Simulation summary

| compound | system | theory | length of its H-F bond to the surface or its ligands (before the kick) [Å] | Bader partial charge on the recoil hydrogen atom before it is kicked [e] | pre-recoil average Bader net charge of the fluorine atoms bonded to it [e] |
|---|---|---|---|---|---|
| α-cristobalite SiO2(101) slab with F coverage 4.9 nm⁻² and 4.9 nm⁻² of additional HF | recoil ejection of H from the surface, kick along the outward normal to the H atom and not to its ligands, which has 1 H-F bond to the surface or its ligands and lies 1.16 Å below the highest atom, 1.63 nm² cell at 0 K | r²SCAN | 0.990 | 0.79 | -0.85 |